DFT results

Formula, Case, Theory, Remark, Result
short-circuited Mo(110)/HfO2(001)/Mo(110) capacitor with a polar Pca2_1 film, "8 cation planes thick, bcc Mo strained to fit the film, abrupt single-domain model, polarization counted from cubic fluorite, with 1/2 O removed and 1/2 N added for each outermost cation at its top interface, polarized toward the top interface, at the interface that the polarization points toward", r2SCAN+rVV10, not checked against measurements; the film reconstructed here, areal density of N(film)–Mo(electrode) contacts 11.5 per nm²; shortest N(film)–Mo(electrode) distance 2.07 angstrom; average N(film)–Mo(electrode) bond length 2.17 angstrom; areal density of O(film)–Mo(electrode) contacts 6.4 per nm²; shortest O(film)–Mo(electrode) distance 2.17 angstrom; average O(film)–Mo(electrode) bond length 2.27 angstrom
H-terminated Si(100)-(2×1) (one H per dimer atom), "band of the rock of CH3 bonded to C (mixed with the C-C stretch of CH3 bonded to C; rock of CH3 bonded to N; the lower in wavenumber of 2 such; 3 modes per cell) at the reacting site after the step Si-H* + Hf(NEtMe)4 → Si-Hf(NEtMe)3* + HNEtMe, 1.2 nm² cell", r2SCAN+rVV10, the product may have lower forms, harmonic vibrational frequency (intensity-weighted average) 1078 cm^-1